At the LDA (VWN) level, VS₂ (vanadium sulfide) (Fd-3m, #227) shows a net magnetic moment μ of 0.00 Bohr magnetons per atom.
According to PBEsol, the Mn-Ni-Zn compound MnNi₆Zn (P-6m2, #187) (-1.2% [1-100] uniaxial strain) has a net magnetic moment μ of 0.70 Bohr magnetons per atom.